Simulation summary

We ran PBE+rVV10L on In4ScAlAs5N (P3m1, trigonal) (remark: doubtful: it includes the strain energy of another functional's geometry) and found that its energy of mixing from In4ScAlN6 and In4ScAlAs6 in the P3m1 structure is 101.1 meV/atom.